Computed values

0.95-µm-thick InP layer doped at 1 × 10¹⁵ cm⁻³ by PBE bands matched to HSE06, with golden-rule ionisation and PBE phonon scattering in an energy-diffusion equation => electric field at αp = 10⁴ cm⁻¹ 0.392 MV/cm
1.4-µm-thick Ga2AsP layer doped at 1 × 10¹⁵ cm⁻³ by PBE bands matched to HSE06, with golden-rule ionisation and PBE phonon scattering in an energy-diffusion equation => electric field at αp = 10⁴ cm⁻¹ 0.420 MV/cm
1.6 µm of GeSi, doped to 1e15 cm⁻³ by PBE bands matched to HSE06, with golden-rule ionisation and PBE phonon scattering in an energy-diffusion equation => electric field at αp = 10⁴ cm⁻¹ 0.285 MV/cm
1.05-µm-thick Al3GaAs3P layer doped at 1 × 10¹⁵ cm⁻³ by PBE bands matched to HSE06, with golden-rule ionisation and PBE phonon scattering in an energy-diffusion equation => electric field at αp = 10⁴ cm⁻¹ 0.548 MV/cm